1. Cu₅Al₉TiS₂₀(111) surface (No. 8): r2SCAN surface energy 0.6 J/m²
2. V2H (P42/mnm), (101) surface: r2SCAN surface energy 2.0 J/m²
3. HfTiB4 (P6/mmm), (10-13) surface: r2SCAN surface energy 3.5 J/m²
4. Be2HgP2 (P-3m1), (01-11) surface: r²SCAN+rVV10 (remark: perhaps lowered by a distortion) surface energy 0.6 J/m²
5. BaAlGe₃(101) surface (No. 107): PBEsol surface energy 0.7 J/m²
6. Ba₂OsH₆(551) surface (No. 225): r2SCAN surface energy 0.6 J/m²
7. trifluoramine oxide(111) surface (No. 62): r²SCAN+rVV10 (remark: perhaps lowered by a distortion) surface energy 0.0 J/m²
8. RbCu₂SiS₂F₃(001) surface (No. 81): r2SCAN surface energy 0.0 J/m²
9. KBaBiUO7 (P21/m), (11-1) surface: r2SCAN (remark: may be polar) surface energy 0.7 J/m²
10. holmium digallide(11-22) surface (No. 191): r2SCAN surface energy 1.3 J/m²
11. Ti₃Nb₂C₃N₂(10-17) surface (No. 186): r2SCAN surface energy 2.4 J/m²
12. Li₂MgCd₄SiTe₈(100) surface (No. 119): r²SCAN+rVV10 surface energy 0.3 J/m²
13. HgAl2SiSb4 (I-42m), (103) surface: r2SCAN surface energy 0.6 J/m²
14. Ti₂Sn₃O₁₀(130) surface (No. 29): r2SCAN surface energy 1.4 J/m²
15. zinc silicate-II(101) surface: r2SCAN surface energy 1.1 J/m²
16. Ti₈NbGa₂SbH₃(001) surface (No. 123): PBEsol surface energy 1.7 J/m²
17. Pd₅Au₂O₈(111) surface (No. 92): PBEsol surface energy 1.0 J/m²
18. GaGeSi3As (P212121), (101) surface: r2SCAN surface energy 1.2 J/m²
19. dibarium trisilicate(102) surface (No. 4): r2SCAN surface energy 0.8 J/m²
20. TiW(001) surface (No. 65): r2SCAN surface energy 2.7 J/m²
21. AlGe2Si2As (P3m1), (20-21) surface: r2SCAN (remark: may be polar) surface energy 1.3 J/m²
22. CsRbKSb(331) surface (No. 216): r²SCAN+rVV10 (remark: perhaps lowered by a distortion) surface energy 0.3 J/m²
23. MgCd₂S₃(100) surface (No. 36): r2SCAN surface energy 0.5 J/m²
24. Ag₆Ge₆Sb₅AsSe₁₈(001) surface (No. 1): r2SCAN (remark: may be polar) surface energy 0.3 J/m²
25. Hg₂GeSe₄(230) surface (No. 7): r²SCAN+rVV10 (remark: perhaps lowered by a distortion) surface energy 0.4 J/m²
26. PdPtS₂(121) surface (No. 84): r2SCAN surface energy 0.9 J/m²
27. Rb4CaP (P4/nmm), (001) surface: r2SCAN surface energy 0.1 J/m²
28. ordered Mg₀.₅Cd₀.₅I₂(101) surface (No. 82): r2SCAN surface energy 0.2 J/m²
29. Sc₂AsTe(20-21) surface (No. 194): r²SCAN+rVV10 surface energy 1.1 J/m²
30. LiLuO2 (I41/amd), (001) surface: r2SCAN surface energy 0.9 J/m²
31. BaSnS₃(110) surface (No. 62): r2SCAN surface energy 0.4 J/m²
32. Mn₃Ni₅Sn₄(01-13) surface (No. 164): r2SCAN (remark: perhaps lowered by a distortion) surface energy 1.1 J/m²